Calculated properties

| Formula | Space group | System | Functional | Remark | Result |
|---|---|---|---|---|---|
| zinc-blende gallium antimonide | F4̄3m, cubic | gallium antisite on the antimony site (Ga_Sb), lowest-energy configuration for each charge state | hybrid DFT (HSE06) | the spin is unsure; not checked against measurements | (0/-1) charge transition level above the VBM at +1.5% hydrostatic volume change 0.081 eV; CTL (0/-1) from the valence band edge at +1% strain, [110] uniaxial loading, most favourable orientation 0.023 eV |
| cuprite cuprous oxide | - | substitutional zinc on the copper site adjacent to substitutional sodium on the copper site (Zn_Cu–Na_Cu), lowest-energy configuration for each charge state | hybrid DFT (HSE06) | the supercell may bias an open shell's anisotropy; not checked against measurements | (0/-1) charge transition level above the VBM at +1.5% hydrostatic volume change 1.841 eV; charge transition level ε(0/-1) relative to the VBM at -2% biaxial strain in the (001) plane, most favorable defect orientation 1.769 eV; charge transition level ε(0/-1) relative to the VBM at +2% biaxial strain in the (001) plane, most favorable defect orientation 1.731 eV; CTL (0/-1) from the valence band edge at -1% strain, [110] uniaxial loading, most favourable orientation 1.807 eV; CTL (0/-1) from the valence band edge at +1% strain, [110] uniaxial loading, most favourable orientation 1.811 eV |